Calculated properties

When the reaction Hf(acnac)2* + F* + Hacnac(g) → Hf(acnac)3* + HF(g) (acnac = 4-iminopent-2-en-2-olate) at a top Hf atom (originally bonded to 6 F) on (100) HfF4 (surface unit cell of 1.52 nm²) is calculated with ωB97M-V//r²SCAN+rVV10 (remark: not checked against measurements; a state may be metastable), the reaction energy of the ligand's uptake is 0.99 eV.